compound  symmetry  functional  result
lithium aluminum tin antimonide (LiAlSn₂Sb₄)  I4̄, No. 82  HSE06  calculated bandgap energy 0.80 eV
Ni2AlGe  Fm-3m  r2SCAN  mass per unit volume 7.58 g/cm^3; energy relative to competing phases 121 meV atom⁻¹; cohesive energy per atom 4.54 eV per atom; total density of states (TDOS) at E_F 0.33 per eV per atom
LiBe₂BS₄  I4̄, No. 82  G0W0@r²SCAN  calculated minimum direct band gap (G0W0+SOC) 4.37 eV; calculated offset of the smallest direct gap above the band gap in G0W0 with SOC 0.00 eV
magnesium iridium silicide (MgIr₂Si)  Fm3̄m, No. 225  PBEsol  mass per unit volume 13.64 g/cm^3; total density of states (TDOS) at E_F 0.24 per eV per atom
calcium scandium sulfide (CaScS₂)  R3̄m, No. 166  r2SCAN  V/N 20.0 Å³/atom
Ce-Ni-Zn compound CeNiZn  P6̄2m, No. 189  r2SCAN  V/N 18.0 Å³/atom
potassium ruthenium germanide (KRu₂Ge₂)  Fddd, No. 70  r2SCAN  volume-normalized absorption cross-section of a small spherical particle in water, averaged over λ = 700–1350 nm 7.2 μm² per μm³; volume-normalized absorption cross-section of a small spherical particle in water, averaged over λ = 400–700 nm 19.6 μm² per μm³
barium strontium titanium oxide (BaSrTi₂O₆)  R3m, No. 160  r2SCAN  maximum thickness-mode coupling k_t² for longitudinal bulk acoustic waves 44.5 %; piezoelectric charge coefficient d_33 along the direction of its maximum 168.1 pC/N; maximum longitudinal piezoelectric stress coefficient 9.00 C m⁻²; maximum effective transverse piezoelectric coefficient e31,f 14.24 C m⁻²; maximum piezoelectric voltage constant g_33 75.6 mV m/N; highest thin-film figure of merit for energy harvesting (e31,f²/ε) 93.0 GPa
Li-Mg-Hg compound LiMgHg₅  P4/mmm, No. 123  PBEsol  V/N 21.9 Å³/atom
SbSBr  Pnma, No. 62  a calculation of effective masses (r²SCAN on HSE06+D3's structure, without spin-orbit coupling)  mean hole effective mass m_h* 0.83 m_0; m*_DOS,e 1.46 m_0; lightest-direction m_e* (r2SCAN) 0.26 m_0; electron effective mass in the heaviest direction 1.74 m_0; CB to CB+1 separation ΔE at the CBM k-point 0.29 eV; valence-band DOS effective mass 1.24 m_0
copper tin tungsten selenide (Cu₆SnWSe₈)  F4̄3m, No. 216  r2SCAN  ΔH_f -0.37 eV per atom
NaTlCl4  I-42m  r²SCAN+rVV10  mass per unit volume 3.65 g/cm^3; cohesive energy per atom 2.73 eV per atom